DFT results

IrTl2F6 in #164 by DFT (r2SCAN) -> me* (∥ ab) 35 m_e
CH5FO4PSc in P212121 by r²SCAN+rVV10 -> me*[100] 2.5 m_e
VAlF5 in #71 by r²SCAN+U -> me*[100] 2.8 m_e
CuGd2RbSe4 in #63 by r²SCAN+rVV10 -> me*[100] 0.34 m_e, electron effective mass along b 1.2 m_e, me* along c 3.0 m_e
AuGdBaSe3 in #63 by r²SCAN+rVV10 -> me*[100] 0.61 m_e, me* along c 1.6 m_e, electron effective mass along b 2.1 m_e
Cu3CsO2 in #164 by DFT (r2SCAN) -> me* (∥ ab) 0.94 m_e, me* along c 3.8 m_e
UKRb2Cl6 in #12 by r²SCAN+U -> electron effective mass along a direction 7° from [10−1] 0.51 m_e, effective electron mass m*e (⊥ to that direction) 0.58 m_e
SnZn2Rb4Ge in #38 by DFT (r2SCAN) -> electron effective mass along b 0.50 m_e, me*[100] 0.54 m_e, me* along c 0.90 m_e
PuTl3Rb3Br8 in #166 by r²SCAN+rVV10 -> me* (∥ ab) 0.51 m_e, me* along c 1.1 m_e
C13H19NO2 in #9 by r²SCAN+rVV10 -> electron effective mass at 3° from the a axis 1.8 m_e, electron effective mass me* at 3° from the (001) normal 5.0 m_e
C10H18O4 in #14 by r²SCAN+rVV10 -> electron effective mass along b 4.0 m_e, me* along c 5.4 m_e
SnVI4 in C2/m by r²SCAN+U+rVV10 -> electron effective mass along a direction 6° from [10−1] 0.93 m_e, electron effective mass along b 1.8 m_e, electron effective mass me* at 26° from the (001) normal 2.6 m_e
CdYbRb2As2 in #115 by r²SCAN+rVV10 -> me* (∥ ab) 0.56 m_e, me* along c 0.71 m_e
HgAgBrF2 in #11 by r²SCAN+rVV10 -> electron effective mass at 12° from the a axis 0.30 m_e, electron effective mass me* at 12° from the (001) normal 0.33 m_e, electron effective mass along b 0.41 m_e
C13H10N2O2 in #2 by r²SCAN+rVV10 -> electron effective mass at 4° from the a axis 5.5 m_e, electron effective mass along a direction 19° from [1−1−1] 22 m_e, electron effective mass along a direction 13° from [01−1] 36 m_e
K2MnF5·H2O in #11 by r²SCAN+U -> me* (⊥ ab) 6.2 m_e, me*[100] 7.8 m_e